aqueous conversion of [Y(NH3)(OH)(H2O)6]²⁺ (dodecahedral, singlet) to [Y(NH3)(OH)(H2O)5]²⁺ (capped octahedral, singlet), any H2O consumed or released counted as liquid water
functional: r²SCAN-D4/SMD//B3LYP-D4 with no outer waters
remark: not checked against measurements
ΔG°(25 °C): 0.6 kJ/mol

aqueous conversion of [Fe(CH5N)(H2O)5]³⁺ (octahedral, sextet, ligand bound by 1 amine N) to [Fe(CH5N)(H2O)6]³⁺ (pentagonal bipyramidal, sextet, ligand bound by 1 amine N), balanced by liquid water; ligand, in any protonation state: methylamine
functional: LC-ωPBE-D3(BJ)/SMD//B3LYP-D4 with no outer waters
remark: not checked against measurements
ΔG°(25 °C): 46.8 kJ/mol